Simulation summary

Ti$_{7}$PtAl$_{24}$ (P4/mmm, no. 123) was studied in r2SCAN meta-GGA, where its density equals 3.93 g/cm³, its energy above competing phases equals 50 meV/atom, its cohesive energy equals 4.32 eV/atom and its states at Fermi level equals 0.43 per eV per atom.

Sr$_{2}$SiSe$_{4}$ (P2$_{1}$/c, no. 14) was studied in r2SCAN+rVV10, where its density equals 4.45 g/cm³, its energy above competing phases equals -36 meV/atom and its cohesive energy equals 4.40 eV/atom.